Task: estimate the r²SCAN+rVV10 result for β-Si3N4(0001) with 6.0 F and 6.0 NH per nm², after adsorbing 1.3 HF per nm² (1.50 nm² cell) (remark: a rebuilt layer, which a real surface needn't reach).
Answer: conduction band minimum of the slab's upper half relative to vacuum -0.74 eV